Calculated properties

According to r²SCAN, Cu3SnSe3S (Cm) has a shear modulus of elasticity of 24.8 GPa, a Young's modulus of elasticity of 66.7 GPa, a Poisson's ratio ν of 0.34, a density of 5.58 g/cm3, an incompressibility K of 70.9 GPa and a universal anisotropy index A^U of 0.93.
At the r2SCAN+U level, CaNiP4O12 (C2/c) shows a shear modulus of elasticity of 33.3 GPa, a Young's modulus of elasticity of 83.3 GPa, a Poisson's ratio ν of 0.25, a density of 3.02 g/cm3, an incompressibility K of 53.6 GPa and a universal anisotropy index A^U of 1.1.